Simulation summary

C2H2 adsorbed on W(110) by rev-vdW-DF2 (remark: this method missed its lab check on binding energies) -> harmonic free energy of adsorption at 10 Pa (200 °C) -3.26 eV, harmonic free energy of adsorption at 10 Pa (300 °C) -3.00 eV, harmonic free energy of adsorption at 10 Pa (400 °C) -2.74 eV
Zn_i in CDO (SiCOH), CH3/Si = 2/3, in charge state 0, mean value across supercells by DFT (r2SCAN) (remark: the glass is a bond-switching model) -> Bader charge of Zn (at the transition state of migration) 0.25 e, net spin moment (at the transition state of migration) 0 μB, distance from Zn to its nearest atom (at the transition state of migration) 2.34 Å, strain energy of the glass (at the transition state of migration) 1.33 eV
LaPtIn in P-62m, r2SCAN structure by r2SCAN + Boltzmann transport with a constant mean free path (remark: this method missed its lab check) -> apparent carrier density from the size of the mean Hall coefficient at 295 K 2.73 ×10²² cm⁻³, Hall mobility at 295 K per nm of mean free path 1.23 cm²/(V s)
clean TiN(100) surface, reaction [CH3S]* + Ru(tmm)(CO)3 → [CH3S]Ru(tmm)(CO)2* + CO (Ru(tmm)(CO)3 = tricarbonyl(trimethylenemethane)ruthenium) at a full inhibitor layer of methanethiol (bound by MeSH → CH3S* + ½ H2; 6.2 per nm²), 1.78 nm² surface unit cell by rev-vdW-DF2//r2SCAN+rVV10 (remark: not checked against measurements; an unconfirmed saddle) -> transition-state energy (relative to the separated reactants) 1.57 eV, activation barrier (from the adsorbed state) 1.95 eV
polar orthorhombic (Pca21) HfO2 with La on 3.12% of the cation sites and Ta on 3.12% of the cation sites, stress-free, single Hf30LaTaO64 special quasirandom structure, collective polarization reversal through the nonpolar tetragonal intermediate by DFT-LDA (remark: not checked against measurements) -> switching barrier 69.9 meV per formula unit, energy of the reversed state relative to the start, with the dopants left in place -3.6 meV per formula unit, spontaneous polarization (half the charge switched along c) 55.9 μC/cm²
Cl_i in a-In-Ga-Zn-O (In:Ga:Zn = 1:3:6), charge -1, as a chloride ion, with Cl bonded to Zn at 2.43 Å, Ga at 2.51 Å, Zn at 2.79 Å by DFT (r2SCAN) (remark: a learned potential made the glass) -> highest harmonic wavenumber of the defect's atoms, with the host held 246 cm-1, Bader charge of that Cl -0.70 e
the reaction Al(CH3)2Cl* → Al(CH3)Cl* + CH3* on Al/Co-terminated CoAl(110) precovered with 1.9 (EtCp) per nm², 1.6 nm² cell by rev-vdW-DF2 (remark: this method missed its lab check on clean surfaces' barriers; the clean surface's value is doubtful; the clean surface's cell may differ in width) -> energy of the transition state less that on the clean surface, both relative to the gas 0.10 eV
bromine–strontium neutral-atom pair in isolation, lowest electronic state found, relative to the separated-atom limit by scalar-relativistic ωB97M-V (remark: not checked against measurements) -> interaction energy (2.2 Å apart) -1.503 eV, interaction energy (2.4 Å apart) -2.985 eV
4-atom gold cluster supported on bare β-Si3N4(0001), prior to any reaction with the substrate by DFT (PBEsol) (remark: the same calculation in r2SCAN+rVV10 missed its lab check; the surface is metastable, as it has a lower form; the flat form isn't level) -> energy of the heaped or upright form less the flat-lying form -0.08 eV
clean (111) surface of platinum, one impact of a neutral 6.8 eV Xe atom, θi = 45° from the normal, impact parameters b1 = 1.34 Å and b2 = 1.03 Å (both top-layer Pt), Ts = 0 K, depth = 0 at the topmost host atom, negative above by r2SCAN molecular dynamics (remark: one trajectory, not a mean) -> kinetic energy of the slab (at 1.3 fs) 0.00 eV, kinetic energy of the slab (at 24 fs) 0.00 eV, kinetic energy of the slab (at 44.4 fs) 0.00 eV, kinetic energy of the slab (at 64.8 fs) 0.00 eV, kinetic energy of the slab (at 85.5 fs) 0.01 eV, kinetic energy of the slab (at 107.4 fs) 0.10 eV
aqueous cleavage of the Si-N bond of SiF3-NHSiH3 (a cluster model of silicon nitride) by water (helped by NH4⁺), 3 extra explicit H2O, [etchant] = 1 M, associative pathway by ωB97M-V/SMD//B3LYP-D4 (remark: this method missed its lab check; in ωB97M-V/SMD it lies below a neighboring minimum, so is no barrier from that side) -> Gibbs energy of the second transition state relative to the separated reactants (H transfer, 25 °C) 26.2 kJ/mol, Gibbs energy of the third transition state relative to the separated reactants (H transfer, 25 °C) 23.7 kJ/mol
one Ti atom on free-standing monolayer 1H-MoS2 with one S vacancy in the upper face, at 6% biaxial tension by HSE06+rVV10 on r2SCAN+rVV10 geometries (remark: the same calculation in r2SCAN+rVV10 missed its lab check) -> binding energy (at its deepest site, against the free atom, positive if bound) 5.16 eV, energy relative to the free atom (at the transition state for passing through) -4.57 eV, energy relative to an adatom on the pristine sheet (at its deepest site) -1.42 eV, energy relative to an adatom on the pristine sheet (at the transition state for passing through) -0.83 eV